Computed values

| formula | symmetry | system | method | remark | result |
|---|---|---|---|---|---|
| La in place of Hf paired with a vacancy of O at the 180° domain wall on (010) in polar orthorhombic (Pca21) Hf0.5Zr0.5O2 | - | with the tetragonal pattern kept and the polar layers in register, cations ordered in planes that alternate along c, charge +1, defect at (0, 0, 0) and (-0.25, -0.25, -0.25) of the non-polar parent's cell, 3-fold O site, one defect per 53 Å² of wall, wall moving with oxygen staying in its cation tetrahedron | LDA on r2SCAN+rVV10 geometries | not checked against measurements | clean-wall barrier for an equal wall area 0.080 eV |
| Rh | Fm-3m | In on Rh's site next to a vacancy of Rh, in the lowest form on its migration path | PBEsol | this method missed its lab check | relaxation volume 0.5 Å3 |
| gaseous Pd(CO)3 | - | name: tricarbonylpalladium | ωB97M-V//ωB97X-D3(BJ) | - | cation energy change on optimisation from the neutral molecule's geometry -1.01 eV; anion energy change on optimisation from the neutral molecule's geometry -0.10 eV |
| the aqueous equilibrium [TaO(OH)3(H2O)2] + H4SiO4 ⇌ [Ta(H3SiO4)(OH)4(H2O)] + H2O | - | ligand, in any protonation state: silicate | LC-ωPBE-D3(BJ)/SMD//B3LYP-D4 with no outer waters | not checked against measurements, and ωB97M-V/SMD's mean absolute error on binding constants is 8.1 log units | decimal logarithm of the equilibrium constant K at 25 °C 5.5 |
| free pair of neutral palladium and barium atoms | - | lowest-energy spin-unrestricted solution found | scalar-relativistic r2SCAN | - | number of spin-up minus spin-down electrons with the atoms 1.5 Å apart 0.00; number of spin-up minus spin-down electrons with the atoms 1.6 Å apart 0.00; number of spin-up minus spin-down electrons with the atoms 1.8 Å apart 0.00; number of spin-up minus spin-down electrons with the atoms 2 Å apart 0.00; number of spin-up minus spin-down electrons with the atoms 2.2 Å apart 0.00 |
| the reaction Si3H8* → SiH3SiH2* + SiH3* on Ni/Si-terminated NiSi(010) (axes b < a < c) | - | - | harmonic transition-state theory on rev-vdW-DF2 | this method missed its lab check on barriers; an adsorbate has partly split | log10 of the rate constant of the forward reaction in s⁻¹ at 200 °C 4.9; log10 of the rate constant of the forward reaction in s⁻¹ at 300 °C 6.1; log10 of the rate constant of the forward reaction in s⁻¹ at 400 °C 7.0 |
| hydroxylated rutile SnO2(110) with 4.7 terminal and 4.7 bridging OH groups per nm² | - | reaction O-H* + HfCl4 → O-HfCl3* + HCl (first ligand exchange), surface supercell of 1.29 nm² | transition-state theory on rev-vdW-DF2//r2SCAN+rVV10 | r2SCAN+rVV10 missed its lab check on barriers; a higher saddle may lie on the way; a more strongly bound state lies off this path; sensitive to the slab's thickness; the products lie above the transition state | base-10 logarithm of the rate constant (s⁻¹) at 100 °C, with the adsorbed state as the initial state 4.7; base-10 logarithm of the rate constant (s⁻¹) at 200 °C, with the adsorbed state as the initial state 6.2; base-10 logarithm of the rate constant (s⁻¹) at 300 °C, with the adsorbed state as the initial state 7.2; base-10 logarithm of the rate constant (s⁻¹) at 400 °C, with the adsorbed state as the initial state 7.9 |
| HfO2:Y,Ce (antipolar Pbca, Y = 6.25% of cations, Ce = 3.12% of cations, compensating V_O = 1.56% of O sites) | - | fully relaxed, single Hf29Y2CeO63 SQS | r2SCAN | not checked against measurements | energy relative to the polar orthorhombic Pca2_1 phase -7.4 meV per formula unit |
| gas-phase reaction e + GeH2F2 → GeHF2 + H⁺ + 2e | - | - | B2GP-PLYP-D3(BJ)//ωB97X-D3(BJ) | not checked against measurements | 0 K thermochemical threshold energy 17.07 eV |
| clean Co(0001) surface | - | reaction Hf(NMe2)4 → C8H23HfN4* + H* (by C-H scission; Hf(NMe2)4 = tetrakis(dimethylamido)hafnium) at a full inhibitor layer of 3-hexyne (bound by hexyne → C6H9* + ½ H2; 3.4 per nm²), less one molecule per cell,, supercell area of 1.47 nm² | r2SCAN+rVV10 | - | C–H distance of the forming or breaking bond in the activated complex 1.73 angstrom; H–Co distance of the forming or breaking bond in the activated complex 1.59 angstrom; C–Co distance of the forming or breaking bond in the activated complex 2.35 angstrom |
| fourth transition state in the aqueous cleavage of the Si-Si bond of SiH2(OH)-SiF3 (a cluster model of silicon) by HF2⁻ | - | 3 further explicit waters, etchant at 1 mol/L, associative path; at this point: H transfer | B3LYP-D4/C-PCM | - | r(Si–Si_leaving) 4.483 angstrom; abs(ν_imag) 929 cm^-1 |
| amorphous mixed oxide of indium, gallium and zinc in the atomic proportions 1:2:1 | - | O atom (bonded to 2 In and 2 Ga at 1.92 to 2.42 Å), sample 4, generated by quenching, no defect introduced | HSE06 on r2SCAN geometries | such values missed their lab check; a learned potential made the glass | ¹⁷O quadrupole coupling constant (C_Q) -2.78 MHz |
| single Nb atom on defective monolayer h-BN (free-standing, single N vacancy) | - | landing site when arriving from above, periodic 71-atom sheet | r2SCAN+rVV10 | - | highest occupied eigenvalue aligned to the electrostatic vacuum potential on the atom's side -3.86 eV; E_LUMO − E_vac (atom side) -2.79 eV |
| clean bixbyite Y2O3(111) surface | - | surface Y atom (bonded to 5 O, and to Cl of the adsorbate; 1.1 Å below the adsorbate-free surface's top heavy atom) beside reacted MoO2Cl2 (split into ClMoO2 (on O and Y) and Cl (on Y)), coverage = 0.52/nm2 | r2SCAN ΔSCF on r2SCAN+rVV10 geometries | its lab check passed, but had no case like this; other products may be lower; less sure for a transition metal in a compound | Y 3d5/2 core-level shift with respect to the substrate line 0.76 eV; initial-state contribution to the Y 3d5/2 core-level shift relative to the substrate peak 0.75 eV; core-hole screening contribution to the Y 3d5/2 BE shift relative to the substrate signal 0.01 eV |
| intermediate in the aqueous cleavage of the Si-O bond of Si(OH)3-OB(OH)2 (a cluster model of borosilicate glass) by HF with H3O⁺ | - | 3 further explicit waters, etchant at 1 mol/L, its parts already together, associative path; at this point: adduct | ωB97M-V/SMD//B3LYP-D4 | - | Si-O WBO (bond to leaving group) 0.66; intrinsic atomic orbital (IAO) charge on the Si center 1.94 e; IAO atomic charge on the departing O atom -0.85 e; WBI of the newly formed Si–F bond 0.50 |
| H atom elimination from HOI upon gas-phase electron capture to leave the IO⁻ anion | - | - | ωB97M-V//ωB97X-D3(BJ) | not checked against measurements | 0 K thermochemical threshold energy 1.84 eV |
| unsupported 3-cation-layer ZrO2 (001) slab cleaved from the monoclinic P21/c phase | - | unpassivated | one-shot HSE06 on r2SCAN+rVV10 orbitals and geometries | this method missed its lab check; it may have no barrier to the lower form; only metastable; the k-mesh can miss a band edge | ionisation potential from the bulk valence band maximum at the higher-vacuum-level face 8.40 eV; ionisation energy from the bulk band edge (face with the lower vacuum level) 8.18 eV |
| first transition state in the aqueous cleavage of the Ge-N bond of Ge(OH)3-NHGe(OH)3 (a cluster model of the oxidised surface of a nitride of Ge) by HF | - | 3 further explicit waters, etchant at 1 mol/L, associative path; at this point: Ge-F forms and H transfer | B3LYP-D4/C-PCM | - | distance between the central Ge and the leaving N 1.822 angstrom; abs(ν_imag) 107 cm^-1; Ge-F distance (forming bond) 2.496 angstrom; angle between the incoming and leaving groups at the reaction center 81 ° |
| free-standing α-Al2O3(10-10) slab (corundum, R-3c) with 8 cation layers | - | indexed on a 4.8 × 4.8 × 13.0 Å cell, 2×1 cell, bare, doped with 1 Y for Al per 123 Å² cell, dopants in the middle layers | r2SCAN on r2SCAN+rVV10 geometries | not checked against measurements | solution energy (taking up bixbyite Y2O3 and giving off corundum) 1.680 eV per Y; magnitude of the doping-induced change in the vacuum-level step 0.03 eV |
| amorphous In-Ga-Zn oxide (In:Ga:Zn = 5:1:6) | - | Zn atom (neighbours O at 1.94, 1.99 and 2.14 Å; H at 1.58 Å; nearest metal Zn at 2.77 Å; 1.58 Å from the defect) at an O vacancy holding one H (charge -1; as H on metal; the missing O was bonded to 2 In and 2 Zn; nearest metals Zn at 1.8 Å, In at 2.0 Å, Zn at 2.3 Å, In at 2.7 Å and In at 3.7 Å) | LAK on r2SCAN geometries | such values missed their lab check; a learned potential made the glass; it may ionize in a larger cell; metals trap two of the electrons, and in HSE06 such forms are almost never as stable as charge +1 | ⁶⁷Zn NMR quadrupolar coupling parameter C_Q 24.5 MHz; quadrupolar asymmetry 0.65 |
| ZrC | Fm-3m | H migration by the interstitial mechanism, no tunneling, under 1 bar of H2, as if the solution stayed dilute and no compound formed | RPBE + harmonic transition-state theory on rescaled r2SCAN geometries and vibrations | not checked against measurements | log10 P (permeability in atoms/m/s, T = 100 °C) 0.0; log10 P (permeability in atoms/m/s, T = 400 °C) 8.4; log10 P (permeability in atoms/m/s, T = 800 °C) 12.3 |
| N2H4 on O-precovered Mo(110) (10.7 O/nm²) | - | A = 1.12 nm² | rev-vdW-DF2 | this method missed its lab check on clean surfaces; the layer has a lower arrangement that the search missed | energy of adsorption (negative = exothermic) -1.96 eV; shift in adsorption energy vs. the clean surface (positive if weaker) -0.23 eV |
| Si1 Ti1 | Pnma, orthorhombic | randomly placed Si atoms on Ti sites, Ti-site fraction 6%, overall site fraction 3.1/100 | PBEsol | - | density ρ 4.26 g/cc; volume change relative to the perfect crystal with the same number of lattice sites (uncertainty at least 0.5 percentage points) 0.4 % |
| H interstitial in low-density amorphous InGaZnO4 (5.53 g/cm³) | - | averaged over sites | HISS + transition-state theory with r2SCAN prefactors | a learned potential made the glass; not checked against measurements; in r2SCAN it would probably ionise first at some sites | lg(k/s⁻¹) for the lowest-barrier H jump from metal to metal at 100 °C in charge state -1 -0.4; lg(k/s⁻¹) for the lowest-barrier H jump from metal to metal at 250 °C in charge state -1 3.5; lg(k/s⁻¹) for the lowest-barrier H jump from metal to metal at 400 °C in charge state -1 5.6 |